Simulation summary

RPBE run on Ge impurity at the Sigma 11 (113) symmetric tilt boundary about [1-10] in fcc Rh, one solute atom per 0.84 nm² (remark: the same calculation in r2SCAN missed its lab check) finished: min E_seg vs. substitutional solute in bulk Rh (E_seg < 0: segregation favored) = -0.28 eV